{"formula": "amorphous phase of InGaZnO4 (270 K/ps quench)", "case": "O atom (bonded to 2 Ga and 2 Zn; 3.86 Å from the defect) at interstitial H (charge -1; as H on metal; nearest metals Zn at 1.6 Å, Zn at 1.8 Å, In at 2.7 Å, Zn at 3.2 Å and Zn at 3.6 Å)", "xc": "r2SCAN meta-GGA", "remark": "such values missed their lab check; a learned potential made the glass; the structure isn't a minimum in HSE06; usually not the lowest form at this charge", "¹⁷O C_Q [MHz]": -2.86, "asymmetry parameter η of the electric field gradient tensor": 0.58}